Calculated properties

GFN1-xTB (tight binding) run on monoclinic Ga4P3Sb in Cm (remark: without LO-TO splitting) finished: maximum zone-center phonon frequency (no LO-TO splitting) = 328 cm^-1
PET-OMAD-S (machine-learned potential) run on hexagonal NaSb3O9 in P6/mmm finished: G_VRH = 61.36 GPa, Young's modulus E in the Hill approximation = 160.1 GPa, elastic stiffness c11 = 275.4 GPa, elastic stiffness c12 = 99.49 GPa, elastic stiffness c13 = 28.09 GPa, elastic stiffness c33 = 365.9 GPa